{"compound": "MgGeBr6", "space_group": "R3", "method": "PBE+D3(BJ)", "remark": "doubtful", "hole effective mass mh* harmonically averaged over directions [mₑ]": 1.428}
{"compound": "CdMgZn2Se2Te2", "space_group": "Cmm2", "method": "PBE", "hole effective mass mh* harmonically averaged over directions [mₑ]": 0.233, "Hill-averaged shear modulus GH [GPa]": 18.05, "VRH Young's modulus [GPa]": 47.60, "ω_max(Γ) of the simulation cell [cm^-1]": 266.5, "mixing enthalpy with respect to Cmm2 CdZn3Se2Te2 and Cmm2 CdMg3Se2Te2 [meV/atom]": 5.105, "polycrystalline Poisson's ratio ν (Hill average)": 0.319}
{"compound": "Bi2Sb2Se3Te3", "space_group": "Cm", "method": "r2SCAN+rVV10", "remark": "doubtful: the gap is so narrow that the bands may be inverted", "hole effective mass mh* harmonically averaged over directions [mₑ]": 0.110}
{"compound": "W2MoS5Se", "space_group": "Cm", "system": "sheet, thickness 1 layer", "method": "GLLB-SC", "hole effective mass mh* harmonically averaged over directions [mₑ]": 0.456}